Fe1 Mn1 O8 S2 (space group C2/m) by revTPSS (remark: doubtful: it includes the strain energy of another functional's geometry) => ΔE_mix vs. Cmcm MnSO4 and Cmcm FeSO4 -2.177 meV/atom